LaAlTeSe in Pm (1 + 1 superlattice) was studied in r2SCAN meta-GGA, where its mean shortest distance from Te to any other atom equals 2.669 Å and its mean shortest distance from Se to any other atom equals 2.578 Å.